Compound & Space group & Case & Functional & Remark & Result \\
\hline
hexagonal ZrO & P-62m & +5.4% shear strain between [0001] and [1-100] & HSE06 & without LO-TO splitting & highest phonon wavenumber at q = 0 (without LO–TO splitting) 550 1/cm \\
SrAgIBr5 & P1 & - & rev-vdW-DF2 & doubtful: it includes the strain energy of another functional's geometry & enthalpy of formation -1.1 eV per atom \\
monoclinic Ga2ScAsS3 & No. 8 & - & PET-MAD-S 1.6 (machine-learned potential) & - & average volume per atom 24 Å^3/atom \\
monoclinic ordered Mg0.25Cd0.5Zn0.25S & No. 6 & - & rMS-RPBEl & - & electron effective mass 0.20 m_e \\
hexagonal RbY2InS4 & No. 187 & - & PBEsol & without LO-TO splitting & highest phonon wavenumber at q = 0 (without LO–TO splitting) 305 1/cm \\
tetragonal BiGaO2S & No. 99 & - & HSE06 & - & electron effective mass 0.31 m_e \\
BeHg3Te4 & P-4m2 & - & N12 & - & elastic stiffness constant C44 23.52 GPa; Hill-averaged Poisson ratio 0.318; longitudinal acoustic velocity (polycrystalline average) 2.960 km/s; transverse elastic wave velocity in the polycrystal 1.531 km/s; Debye temperature from elastic constants 161.2 K \\
rhombohedral ordered Sc0.5Ga0.5N & No. 166 & uniaxial strain ∥ [0001]: -2% & r2SCAN & doubtful: the pseudopotential, basis or grid may have caused an error & frequency of the lowest Γ-point optical mode (negative values denote imaginary frequencies) 166.4 1/cm \\
monoclinic BaHfN2O8 & No. 12 & - & PBEsol & - & average volume per atom 13 Å^3/atom \\
tetragonal MgC2 & No. 136 & +1% biaxial strain parallel to (001) & TASK & - & computed smallest direct gap 3.786 eV \\
hcp Li & P63/mmc & - & BLYP & - & mean density of states in a window of roughly ±0.2 eV centred on EF 0.488 states/eV per atom; average Fermi velocity 7.659 10⁵ m/s \\
tetragonal Al3P2As & No. 119 & - & PET-OMAD-S+D3(BJ) (machine-learned potential) & - & enthalpy of formation -0.5 eV per atom \\
CaSnTe2 & P4/mmm & - & PBEsol & without LO-TO splitting & highest phonon wavenumber at q = 0 (without LO–TO splitting) 172 1/cm \\
In2Al2As3Sb & R3m & - & optB86b-vdW & doubtful: it includes the strain energy of another functional's geometry & enthalpy of formation -0.2 eV per atom \\
monoclinic Y2Cu3Ga & No. 8 & - & PBEsol & - & frequency of the lowest Γ-point optical mode (negative values denote imaginary frequencies) 87.37 1/cm; electron-phonon coupling parameter 0.511; mean free path of electrons at 300 K 3.941 nm \\
ScCoZn & Imma & - & PBEsol+DMFT & - & maximum dynamically screened moment of a d shell in the paramagnetic state 0.186 Bohr magnetons; instantaneous d-shell moment (maximum over sites) 1.410 Bohr magnetons; quasiparticle mass enhancement 1.253 \\